## ordered Ir3Te0.5S1.5 (space group R3)
DFT (PBEsol) results
E_f: 0.23 eV per atom

## NbIr8 (space group I4/mmm)
HSE06 hybrid DFT results
remark: doubtful: it includes the strain energy of another functional's geometry
E_f: -0.29 eV per atom

## CdSnSeTe (space group R3m), 2D slab, 4L
r²SCAN+D3(BJ) results
N(E) within ~0.2 eV of E_F: 0.112 states/eV per atom

## Ni5GaSe2 (space group I4/mmm), sheet, 1 layer
PBEsol+DMFT results
largest long-lived d-shell local moment in the paramagnetic state: 0.080 μ_B
largest instantaneous d-shell magnetic moment: 1.026 μ_B
quasiparticle mass enhancement: 1.423

## Y2PTe (space group P63/mmc), (11-20)-oriented surface, film 10.1 angstroms in thickness
DFT-LDA results
vacuum work function: 3.69 eV

## In2GaP3 (space group Cm)
DFT-LDA results
E_f: -0.26 eV per atom

## Hf3Pt2Se10 (space group C2/m)
rVV10 results
B_0: 35 GPa

## HfMoN2 (space group Pnma), (010)-oriented surface, film 7.5 angstroms in thickness
r²SCAN+SOC results
vacuum work function: 3.97 eV

## Hf3Ti2S4Se6 (space group Cm), sheet, 2 layers
rVV10 results
E_vac − E_CBM: 5.52 eV

## HgZn2SSe2 (space group Imm2), P on the Se site (P_Se) (next to 2 Hg and 2 Zn), substitution level 1/10
r2SCAN meta-GGA results
substitution energy E_sub: 1.64 eV

## ordered In0.75Ga0.25Te0.5Se0.5 (space group P3m1), neutral missing Se atom (V_Se) (site 1 of 4), vs. pure elements, 48 atoms/cell
r²SCAN+D3(BJ) results
ΔE_f: 2.86 eV

## Sn3Ge7Si2 (space group C2), neutral Sn vacancy (next to 3 Ge and 1 Sn), 36-atom cell
optB88-vdW results
N(E) within ~0.4 eV of E_F: 0.182 states/eV per atom

## W3ReS2Se6 (space group Pm), neutral missing Se atom (V_Se) (site 5 of 6), calculated in a cell of 24 atoms
GFN1-xTB (tight binding) results
remark: doubtful: it relaxed to a cell whose proportions differ from the given one's by over 8%
N(E) within ~0.4 eV of E_F: 0.189 states/eV per atom

## YSc2N3 (space group P4/nmm), (100)-oriented surface, film 8.2 angstroms in thickness
r2SCAN meta-GGA results
remark: doubtful: the gap is so narrow that the bands may be crossed or inverted
calculated energy band gap: 0.03 eV

## aluminum antimonide (AlSb) (space group F-43m), As on the Al site (As_Al), substitution level 1/27
r2SCAN meta-GGA results
unit-cell edge length a: 6.188 Å
average distance from the impurity site to the 4 nearest atoms: 2.790 Å
relative variation of the volume per atom: 0.506 %

## Au3In3Sn2 (space group Pmm2), (110)-oriented surface, film 4.8 angstroms in thickness
WC results
vacuum work function: 4.40 eV

## geikielite (magnesium metatitanate), Ag on the Mg site (Ag_Mg), substitution level 1/8
r2SCAN meta-GGA results
unit-cell edge length a: 5.079 Å
lattice parameter c: 14.00 Å
average distance from the impurity site to the 6 nearest atoms: 2.234 Å
relative variation of the volume per atom: 1.839 %

## NbMo7 (space group R-3m), Ta on the Nb site (Ta_Nb), substitution level 1/4
DFT-LDA results
N(E) within ~0.4 eV of E_F: 0.568 states/eV per atom

## LaPt2Ag3 (space group P6/mmm), Y on the La site (Y_La), substitution level 1/6
SCAN+rVV10 results
N(E) within ~0.4 eV of E_F: 0.324 states/eV per atom

## Y2GaSnGe (space group P21/m), Li on the Ga site (Li_Ga), substitution level 1/6
r²SCAN+SOC results
N(E) within ~0.4 eV of E_F: 0.493 states/eV per atom

## LiAg3Cu2P2S8 (space group C2)
SCAN+rVV10 results
remark: doubtful: it includes the strain energy of another functional's geometry
Ag2CuPS4–Li2CuPS4 mixing energy (Aem2 endmembers as reference): -4.010 meV atom⁻¹

## Fe8NiGa3 (space group P1), close pair
HSE06 hybrid DFT results
N(E) within ~0.4 eV of E_F: 0.310 states/eV per atom
spin polarization ratio near the Fermi energy: -27.10 %
total magnetization of the cell: 46.33 μ_B
max. atomic spin moment m_s: 3.098 μ_B

## Co7Al (space group Fm-3m), Ir on the Co site (Ir_Co) (next to 12 Co), substitution level 1/28
N12 results
remark: doubtful: it includes the strain energy of another functional's geometry
substitution energy E_sub: -0.28 eV

## ordered Mg0.5Hg0.5S (space group Pna21), (100)-oriented surface, film 10.6 angstroms in thickness
TASK results
E_vac − E_CBM: 3.50 eV